Crystal	System	Method	Average B–O bond length over 4 bonds to the defect B [Å]	Total magnetic moment (spin contribution) [μB]
α-quartz GeO2	B_Ge, charge state -1, C2 symmetry	r²SCAN	1.483	0